DFT (LDA) predicts that a sheet of GeSb2STe3 (two layers, turned 180°, Te over Te) (remark: doubtful: the k-mesh, or the interpolation on it, may be too coarse) has a WF of 4.48 eV.